formula	case	method	remark	d_min(B–N) at the defect [angstrom]
gallium nitride	B substituting for Ga paired with Li substituting for Ga, C1-symmetric defect with net charge -2	PBEsol at r²SCAN's lattice	further local modes may be missing	1.561